{"formula": "germanium (Ge)", "case": "substitutional As dopant paired with H in an interstitial position, exp. lattice, q = 0, C3v", "xc": "HSE06 hybrid DFT", "remark": "the cell may be too small", "H-Ge bond distance at the defect in the 64-site cell with one k-point [Å]": 1.604}